Calculated properties

CCSD(T)//ωB97X-D3(BJ) run on gas-phase ligand exchange Ir(CH2CHCHCH2)Cp + AlCl3 → Ir(CH2CHCHCH2)Cl + AlCpCl2 (remark: not checked against measurements) finished: reaction enthalpy at 298 K = 182.3 kJ/mol
r²SCAN run on Ir (Fm-3m), Cu-N pair (Cu on Ir's site and interstitial N), 108-site supercell (remark: not checked against measurements; only an order of magnitude, with no vibrational entropy) finished: log10 of the equilibrium pairing constant (the pairs' concentration over the product of the lone atoms', all per host atom, in dilute solution at 100 °C) = 4.1, log10 of the equilibrium pairing constant (the pairs' concentration over the product of the lone atoms', all per host atom, in dilute solution at 400 °C) = 2.6
r²SCAN+rVV10 run on α-cristobalite SiO₂(101) slab bearing 4.9 single silanols (≡Si-OH) per square nanometer of surface, band of the twist of CH2 bonded to C and N (mixed with the rock of CH3 bonded to C; wag of CH2 bonded to C and N; 6 modes per cell) at the reacting site after the step O-H* + Hf(NEt2)4 → O-Hf(NEt2)3* + HNEt2, 1.6 nm² cell (remark: such values missed their lab check in r2SCAN+rVV10; the product may have lower forms) finished: harmonic wavenumber (intensity-weighted mean) = 1321 cm-1
PBEsol on rescaled r²SCAN geometries run on cubic Rh (Fm3̄m), interstitial-interstitial H–O complex, 108-site supercell, 2.20 Å apart, sharing no host neighbours, H beside 3 Rh, O beside 4 Rh (remark: not checked against measurements) finished: binding energy (positive if they attract) = -0.137 eV
r²SCAN+rVV10 on rescaled rev-vdW-DF2 geometries run on adsorbed Cl atom on the Ti(0001) surface, 1.9 Cl atoms/nm², most stable site (remark: the same calculation in rev-vdW-DF2 missed its lab check on pure metals; magnetic, but relaxed without spin) finished: adsorption energy (Cl taken from gaseous HCl minus ½ H2, negative if exothermic) = -3.15 eV
optB88-vdW//rev-vdW-DF2 run on Ni(CO)4 adsorbed on Ni-terminated δ-Ni2Si(100) (axes b < a < c) precovered with 22.9 Ni per nm², 1.05 nm² cell (remark: the same calculation in rev-vdW-DF2 missed its lab check on clean surfaces; it may split as it lands) finished: adsorption energy (negative if bound) = -2.87 eV
r²SCAN+rVV10 run on 6-atom Ag cluster on β-Si₃N₄(101̄0) with 4.5 NH₂ and 4.5 NH per nm², lowest form found, unreacted with the surface (remark: this method missed its lab check; may include a change of the surface itself) finished: binding energy per atom against isolated adatoms (positive if bound) = 1.25 eV, energy to detach one atom as an isolated adatom = 1.61 eV, energy per atom relative to the bulk metal = 1.20 eV, binding energy per atom against free atoms (positive if bound) = 1.97 eV, energy to split into adsorbed clusters of 4 and 2 atoms = 0.36 eV, energy to split into adsorbed clusters of 3 and 3 atoms = 1.05 eV
r²SCAN+rVV10 run on clean Si(001)-2×1, band of the rock of CH3 bonded to Ge (mixed with the scissor of GeH2 bonded to C and Si; the lower in wavenumber of 2 such; one mode per cell) at the reacting site after the step GeH3CH3(g) → GeH2CH3* + H* (at the two atoms of one dimer (bare Si and bare Si)), 2.4 nm² cell (remark: the product may have lower forms) finished: harmonic wavenumber = 821 cm-1
LAK with a full core hole on r²SCAN geometries run on amorphous In-Ga-O with In:Ga = 1:2, O atom (neighbours Ga at 1.85 Å (which has 4 O), Ga at 1.87 Å (4 O), Ga at 1.91 Å (4 O); 2.35 Å from the defect) at an O vacancy (charge +2; the missing O was bonded to 4 Ga; nearest metals Ga at 2.1 Å, Ga at 2.1 Å, Ga at 2.1 Å, Ga at 2.2 Å and Ga at 3.3 Å), 1 eV broadening, energy scale calibrated to ZnO's measured peak (remark: such values missed their lab check; a learned potential made the glass) finished: onset of the O K-edge absorption (where the cross-section reaches 0.25 Mb) = 532.69 eV, centroid of the O K-edge absorption (over 528 to 548 eV) = 538.96 eV, peak energy of the O K-edge absorption (1st of 4 peaks) = 533.9 eV, peak energy of the O K-edge absorption (2nd of 4 peaks) = 536.0 eV, peak energy of the O K-edge absorption (3rd of 4 peaks) = 539.2 eV, peak energy of the O K-edge absorption (4th of 4 peaks) = 542.0 eV
PBEsol on rescaled r²SCAN geometries run on tetragonal titanium aluminum nitride (TiAlN₂) (I4₁/amd), V_N–Cl complex, Cl next to 3 Al and 3 Ti and 2 N (remark: not checked against measurements; the small cell strains the interstitial, raising its energy) finished: binding energy of interstitial Cl to the vacancy (positive if they attract, without zero-point energy) = 6.05 eV, binding energy of interstitial Cl to the vacancy (positive if they attract, with zero-point energy from r2SCAN) = 6.05 eV
TASK on r²SCAN geometries run on cadmium-doped GaAlAs₂ (P-4m2) containing 3.4×10²⁰ cm⁻³ of substitutional Cd_Al (3.12% of that sublattice), ordered alloy, periodic array of neutral dopants, at the undoped r2SCAN lattice, no spin-orbit coupling (remark: the same calculation in HSE06 missed its lab check) finished: calculated change in the band gap (undoped host with as many holes in jellium) = 0.007 eV, optical effective mass (undoped host with as many holes in jellium) = 0.465 m_e, unscreened plasma energy (undoped host with as many holes in jellium) = 1.01 eV
r²SCAN molecular dynamics run on S/Mo(100) at a coverage of 7.6 atoms/nm², recoil ejection of Mo from the surface, kick along the outward normal to the Mo atom, which has 9 Mo-Mo and 4 Mo-S bonds to the surface and lies 1.25 Å below the highest atom, 0.79 nm² cell at 0 K, one trajectory after a recoil of 8.432 eV finished: gain in potential energy (at 14.14 fs) = 0.99 eV, gain in potential energy (at 26.44 fs) = 2.45 eV, gain in potential energy (at 43.42 fs) = 3.25 eV, gain in potential energy (at 62.4 fs) = 4.55 eV, gain in potential energy (at 80.4 fs) = 5.44 eV, gain in potential energy (at 105.36 fs) = 5.84 eV